Simulation summary

r²SCAN+rVV10 gives iron platinum (101) [P4/mmm] grown on PtCoO<sub>2</sub>(01-12) [R-3m] a work of separation (WoS) of 2.68 J m⁻², a minimum interfacial distance of 1.90 Å and a contact potential difference of -0.26 eV.
r²SCAN+rVV10 gives lanthanum tantalate (100) [P2<sub>1</sub>/c] grown on zinc sulfide (110) [F-43m] a work of separation (WoS) of 1.05 J m⁻², a minimum interfacial distance of 1.99 Å and an interface dipole potential of -2.36 eV.
r²SCAN+rVV10 gives molybdenum(110) deposited on Ti-terminated 211 MAX-type Ti<sub>2</sub>SC(0001) an interfacial cleavage energy of 4.62 J m⁻², a work of adhesion (limited to the metal's work of cohesion) of 4.62 J m⁻², a contact angle (CA) of 68 ° and an equilibrium interfacial distance d<sub>0</sub> of 2.39 Å.
r²SCAN+rVV10 gives Pm-3m NdZn(100) on R-3m CuCrO2(1-102) (remark: this method failed a lab check: work of separation) a work of separation (WoS) of 1.63 J m⁻².
r²SCAN+rVV10 predicts that germanium nitride (10-10) [P31c] grown on copper indium sulfide (101) [I-42d] has a work of separation (WoS) of 1.13 J m⁻², a minimum interfacial distance of 2.06 Å and an interface dipole potential of -1.24 eV.
r²SCAN+rVV10 gives Au(111) on CeO2(111) (fluorite structure) (remark: this method failed a lab check: a work of adhesion's change between two substrates) an interfacial cleavage energy of 0.77 J m⁻², a work of adhesion (limited to the metal's work of cohesion) of 0.77 J m⁻² and a contact angle (CA) of 112 °.
r²SCAN+rVV10 predicts that Pnma Co2Si(100) on Pnma TaVO5(100) (remark: this method failed a lab check: work of separation) has a work of separation (WoS) of 1.18 J m⁻².
r²SCAN+rVV10 gives FeCo(110) [Pm-3m] grown on rhodium monotelluride (10-10) [P6<sub>3</sub>/mmc] a work of separation (WoS) of 2.34 J m⁻², a minimum interfacial distance of 2.53 Å and a contact potential difference of 0.21 eV.
r²SCAN+rVV10 gives barium stannate (110) [Pm-3m] grown on antimony selenide (100) [Pnma] a work of separation (WoS) of 0.68 J m⁻², a minimum interfacial distance of 2.20 Å and an interface dipole potential of -0.01 eV.
r²SCAN+rVV10 gives CoGa<sub>3</sub>(100) [P4<sub>2</sub>/mnm] grown on MgTe<sub>2</sub>O<sub>5</sub>(110) [Pbcn] (remark: this method failed a lab check: work of separation) a work of separation (WoS) of 1.00 J m⁻².
r²SCAN+rVV10 gives C2/m As2Te3(100) on C2/c Y2SiO5(11-1) a work of separation (WoS) of 0.34 J m⁻², a minimum interfacial distance of 2.73 Å and an interface dipole potential of 0.34 eV.
r²SCAN+rVV10 gives nickel antimonide (10-11) [P6<sub>3</sub>/mmc] grown on InGaP<sub>2</sub>(001) [P-4m2] [zincblende (100)] (remark: this method failed a lab check: work of separation) a work of separation (WoS) of 1.54 J m⁻².
r²SCAN+rVV10 gives P3121 Se(10-10) on P3121 AlPO4(0001) a work of separation (WoS) of 0.60 J m⁻², a minimum interfacial distance of 2.36 Å and an interface dipole potential of -3.58 eV.
r²SCAN+rVV10 predicts that thorium(100) [Fm-3m] grown on Sr<sub>4</sub>P<sub>2</sub>O(001) [I4/mmm] (remark: this method failed a lab check: work of separation) has a work of separation (WoS) of 0.87 J m⁻².
r²SCAN+rVV10 gives AlInP<sub>2</sub>(112) [P-4m2] [zincblende (110)] grown on beryllium telluride (110) [F-43m] an interfacial separation energy per unit area of 1.58 J m⁻², a minimum distance across the interface of 2.14 Å and an interface dipole energy of 0.00 eV.
r²SCAN+rVV10 gives C2221 Y3TaO7(010) on P63mc GaN(11-20) a work of separation (WoS) of 1.33 J m⁻², a minimum interfacial distance of 1.83 Å and an interface dipole potential of -0.26 eV.